DFT results

* low-density amorphous InGaZnO4 (5.24 g/cm³), H atom (of a hydroxyl; nearest O at 0.967 and 2.70 Å; its O has Ga at 1.93 Å (which has 4 O), In at 2.36 Å (6 O), Zn at 2.44 Å (5 O)) at interstitial H (charge +1; as a hydroxyl; nearest metals Ga at 2.5 Å, Zn at 2.7 Å, In at 2.9 Å, Ga at 3.0 Å and In at 3.0 Å): HSE06 on r2SCAN geometries (remark: such values missed their lab check, which had only other elements; a learned potential made the glass) quadrupole coupling C_Q of ²H 0.303 MHz, field-gradient asymmetry η 0.02